Calculated properties

gas-phase ion-pair formation e⁻ + AsH(NHMe)2 → AsH(NHMe)⁻ + NHMe⁺ (rearranged) + e⁻ by CCSD(T)//ωB97X-D3(BJ) (remark: not checked against measurements) → thermochemical threshold at 0 K 7.70 eV